First-principles data

We ran TASK on As on Ga's site with added H near the interface of Al2O3 on As-terminated In0.5Ga0.5As(001) (5.5 Å below the upper Al$_2$O$_3$/As-terminated In$_{0.5}$Ga$_{0.5}$As(001) interface (interface 1), in the In$_{0.5}$Ga$_{0.5}$As) (remark: one site in one model; a metastable level in HSE06; the same calculation in HSE06 missed its lab check) and found that its defect transition level (0/-1) above E$_V$ of In$_{0.5}$Ga$_{0.5}$As is 0.59 eV.

We ran r2SCAN+rVV10 on the ligand transfer F* + HBr → Br* + HF, which hands Br to a top Hf atom (originally bonded to 5 F and 3 O) on fluorinated monoclinic HfO2(-111), with 18.3 F per nm² (1.31 nm² cell) (remark: not checked against measurements; a surface atom is also pulled from its site; other bonds change too; the starting site has a lower form; the surface is metastable, as it has a lower form) and found that its reaction energy with products still adsorbed, relative to the separated reactants is 0.08 eV.

When a Na dopant on an In site in zinc-blende InP (No. 216) (charge -1, spin 1/2, about C3v symmetry, nucleus: In with 4 P at 2.50 to 2.58 Å, 5.17 Å from the atom with the most spin, mean of 6 alike) is calculated with DD-PBE0 on HSE06 geometries, the Voronoi atomic spin population ρ is 0.000 electrons.

When Fe_Ga with added H near the a-SiO$_2$/a-InGaZnO$_4$ interface (at a depth of 2.6 Å in amorphous InGaZnO$_4$ from interface 1) is calculated with hybrid DFT (HSE06) (remark: one site in one model; not checked against measurements), the E$_b$(H) at constant q = +1 (vs. free H atom, E$_b$ > 0 means bound) is 4.83 eV, the E$_b$(H) at constant q = 0 (vs. free H atom, E$_b$ > 0 means bound) is 2.46 eV, the dissociation energy for release of a free H atom, E$_F$ at midgap of a-InGaZnO$_4$ is 4.28 eV and the binding energy E$_b$ referenced to an isolated H atom, positive for a bound state, for the Fermi level at the conduction band minimum of amorphous InGaZnO$_4$ is 2.97 eV.

We ran r2SCAN+rVV10//rev-vdW-DF2 on SiH3SiH2 adsorbed on Mo(321) precovered with 6.3 Br per nm² (1.11 nm² cell) (remark: the same calculation in rev-vdW-DF2 missed its lab check on clean surfaces; the layer rearranges into a higher form than its reference, and a lower one may exist) and found that its E$_{form}$ using SiH$_4$ gas and H$_2$ gas as references is -1.93 eV.

We ran rev-vdW-DF2 on the band of the Si-N stretch of NH2 bonded to Si (mixed with the motion of the slab's own bonds; 2 modes per cell) at the reacting site after the step N-H* + RuCp2 → N-Ru(C5H5)* + CpH on β-Si$_3$N$_4$(0001) with NH$_2$ and NH coverages of 6.0 and 6.0 nm⁻² (cell area 1.5 nm²) (remark: not checked against measurements; the product may have lower forms) and found that its infrared intensity I$_⊥$ (per cell, field perpendicular to the surface plane) is 8.0 km/mol.

When the second transition state in the aqueous cleavage of the Ge-Ge bond of Ge(OH)3-GeH3 (a cluster model of germanium) by water (helped by H3PO4) (3 further explicit waters, etchant at 1 mol/L, associative path; at this point: Ge-O forms and H transfer) is calculated with B3LYP-D4/C-PCM, the distance between the central Ge and the leaving Ge is 2.458 Å, the imaginary frequency magnitude is 449 cm^-1, the length of the forming Ge–O bond is 2.046 Å and the bond angle between the attacking and departing groups is 93 deg.

We ran hybrid DFT (HSE06) on Ca on Y's site next to Hf on Y's site in cubic Y2O3 (Ia-3) (charge +1, spin 1/2, on the Y site with 6 O at a mean 2.28 Å and the Y site with 6 O at a mean 2.28 Å, about C1 symmetry) and found that its N↑ − N↓ summed over all Ca atoms is 0.00 electrons, its N↑ − N↓ summed over all Hf atoms is 0.00 electrons, its N↑ − N↓ summed over all O atoms is 1.02 electrons and its N↑ − N↓ summed over all Y atoms is -0.02 electrons.

We ran PBEsol on r2SCAN+rVV10 geometries on the short-circuited TiN(111)/wz-Al$_{0.67}$Sc$_{0.33}$N(0001)/TiN(111) heterostructure with each electrode terminated by its Ti plane (8 cation planes thick, ordered alloy with zigzag chains of the rarer cation, rock-salt TiN strained to fit the film, single domain, with 1/3 F added for each outermost cation at its top interface, polarized away from the top interface) (remark: not checked against measurements; the electrode is strained by up to 5.6%; an interface reacted; includes any change in the interface's reconstruction) and found that its energy change from the stoichiometric interface (relative to F2 at 0 K, uncorrected) is -3.31 eV per F added.

We ran HISS on (V_N + H) near the interface of GaN(0001) with overlying Al$_2$O$_3$ (distance from interface 2 0.9 Å, within GaN, (000-1) N-face in contact with Al$_2$O$_3$) (remark: one site in one model; a metastable level in HSE06; the same calculation in HSE06 missed its lab check) and found that its defect transition level (+1/0) above E$_V$ of GaN is 2.89 eV.

We ran LAK on r2SCAN geometries on α-Ga$_2$O$_3$ (R-3c) containing 1.3×10²¹ cm⁻³ substitutional Mo on Ga sites (3.12% site fraction) (neutral dopants on a regular lattice, r2SCAN cell of the dopant-free crystal, SOC off) (remark: not checked against measurements) and found that its VBM shift upon doping, with host-core alignment is -0.032 eV, its Bloch spectral weight of the VB edge is 96 %, its Mo character of the VBM is 0.1 %, its difference in valence band edge energy between spin channels (minority minus majority) is 0.011 eV, its shift of the conduction band minimum on doping, referenced to the host atomic cores is 0.103 eV and its CBM spectral weight is 97 %.

We ran DFT-PBEsol on antipolar orthorhombic Pbca Hf$_{0.75}$Zr$_{0.25}$O$_2$ with a barium cation fraction of 6.25% and a compensating oxygen-vacancy concentration of 3.12% of O sites (relaxed lattice parameters and positions (zero stress), one Hf$_{23}$Zr$_7$Ba$_2$O$_{62}$ SQS, no configurational averaging) (remark: not checked against measurements) and found that its E − E_Pca2_1 is -25.7 meV per formula unit.

We ran PBEsol ΔSCF on HSE06 geometries on a Si atom (bonded to 3 O at 1.56 Å; 2.1 Å from the defect's centre; 3.9 Å into the amorphous SiO2 from the interface at the Ga face (0001) of GaN) at an O vacancy (charge +2; 2.5 Å into the amorphous SiO2 from the interface at the Ga face (0001) of GaN) in a stack of slab of GaN with SiO$_2$-covered polar faces (remark: atoms' shifts narrowly missed their lab check; one small model of the interface; a bond of the stack has broken; this charge may be bound only by the small cell; a final state kept from drawing electrons into an empty level; the frozen core made Si's shifts 12% too large in test molecules) and found that its E$_B$ − ⟨E$_B$⟩ for Si 2p (average taken inside the amorphous SiO$_2$ without the defect) is 1.99 eV, its initial-state term of the Si 2p XPS chemical shift, measured from the mean peak position within the amorphous SiO$_2$ layer of the model without the defect is 2.27 eV and its final-state contribution to the Si 2p core-level shift relative to the mean line inside defect-free amorphous SiO$_2$ is -0.28 eV.

We ran r2SCAN+rVV10 on a surface S atom (bonded to H and Zn, and to O of the adsorbate; donating an H bond to S; 0.2 Å below the adsorbate-free surface's top heavy atom) beside reacted atomic O (turned into OH (with H from the slab, on S)) on zinc-blende ZnS(110) with a monolayer of H$_2$S (one per top-layer Zn) that is one-third dissociated to SH and H (surface coverage 0.82 nm⁻²) (remark: the surface is metastable, as it has a lower form; other products may be lower) and found that its length of the S–H bond is 1.38 Å, its length of the S–Zn bond is 2.42 Å, its S–O bond length to the adsorbate is 1.64 Å and its H···S hydrogen-bond length (as donor) is 2.24 Å.

When a Ni dopant on a Mg site in Mg$_3$CdTe$_4$ (No. 215) (ordered alloy, elemental reference states for all atomic chemical potentials) is calculated with hybrid DFT (HSE06) (remark: a hybrid suits this metal reservoir poorly; not checked against measurements), the E$_{form}$ (E$_F$ at midgap) is 1.73 eV, the stable charge state q at midgap E$_F$ is 0.00 e, the ΔE$_f$(q = 0) with the Fermi energy at the VBM is 1.73 eV and the ΔE$_f$(q = -1) with the Fermi energy at the VBM is 3.41 eV.

We ran r2SCAN + T-matrix and Boltzmann transport on a Mn dopant on a Ga site in ZnInGaO$_4$ (No. 160) (ordered model, q = 0, 4 unpaired e⁻, defect density 1e20 cm⁻³, orientational average) (remark: this method missed its lab check; leaves out scattering by the defect's spin or reorientation; the real, disordered material conducts heat much less well) and found that its LTC at 300 K with a 20 nm boundary MFP is 5.61 W m-1 K-1, its LTC at 300 K with a 100 nm boundary MFP is 10.0 W m-1 K-1 and its LTC at 300 K with a 1000 nm boundary MFP is 16.8 W m-1 K-1.